AM05 gives the (100) facet of GaInAs2 (space group P-4m2, tetragonal) (thickness t = 18.7 Å) an IP of 4.67 eV. PBEsol predicts that the (100) facet of Zn3Mg2S5 (space group Imm2, orthorhombic) (thickness t = 7.7 Å) has an IP of 6.22 eV. HSE06 predicts that the (11-20) facet of ZnRbP (space group P-6m2, hexagonal) (thickness t = 10.1 Å) has an IP of 3.75 eV. rVV10 gives an atomically thin sheet of W2S3Te (space group Cm, monoclinic) (1 ML) (remark: doubtful) an IP of 5.93 eV. HISS+SOC gives the (010) facet of AgScSrTe3 (space group P21/m, monoclinic) (thickness t = 8.5 Å) an IP of 5.50 eV. LDA gives an atomically thin sheet of ScPoBr (space group Pmmn, orthorhombic) (1 ML) an IP of 4.94 eV. r2SCAN predicts that the (100) facet of ZnBe3O4 (space group I-42m, tetragonal) (thickness t = 6.0 Å) has an IP of 6.79 eV. TASK gives the (001) facet of β-OsP4 (thickness t = 11.7 Å) an IP of 5.05 eV. r2SCAN predicts that the (11-20) facet of PtBaTeO6 (space group P312, trigonal) (thickness t = 5.3 Å) (remark: doubtful: the cells may differ in a second way, such as a distortion that only some of them made, so their differences needn't come from the stated change) has an IP of 6.14 eV. r²SCAN+D3(BJ)-ATM predicts that the (11-20) facet of SnTi2O6 (space group P-31m, trigonal) (thickness t = 10.0 Å) has an IP of 7.79 eV. vdW-DF2 gives the (10-10) facet of LiF2H (space group R-3m, rhombohedral) (thickness t = 5.2 Å) an IP of 8.81 eV. r²SCAN+rVV10 gives an atomically thin sheet of PtSSe (space group P-3m1, trigonal) (1 ML) (remark: doubtful) an IP of 5.93 eV.